Calculated properties

crystal, system, method, remark, quadrupole coupling eQVzz/h of ²⁷Al [MHz], net spin on the atom (in its Voronoi cell) [electrons]
2H-AlN, "vacancy on the nitrogen sublattice next to a germanium dopant on an aluminum site (V_N–Ge_Al), charge -1, spin 1/2, about Cs symmetry, nucleus: Al with 3 N at 1.94 to 1.98 Å, with the most spin", DD-PBE0 on HSE06 geometries, this charge is never the stable one, 5.40, 0.182